At the r2SCAN with spin–orbit coupling level, ScMgNi₁₀ in Pmmm, orthorhombic shows a magnetic anisotropy constant of 0.50 MJ/m³, a magnetic anisotropy energy of 0.047 meV per magnetic atom, a magnetic anisotropy field of 3.7 T, a magnetic hardness parameter of 2.32, a bound on the energy product of 23 kJ/m³ and a spin magnetisation of 0.34 T.
At the r2SCAN with spin–orbit coupling level, Co₁₄NiPt in Amm2, orthorhombic shows a magnetic anisotropy constant of 1.05 MJ/m³, a magnetic anisotropy energy of 0.077 meV per magnetic atom, a magnetic anisotropy field of 1.5 T, a magnetic hardness parameter of 0.66, a bound on the energy product of 608 kJ/m³ and a spin magnetisation of 1.75 T.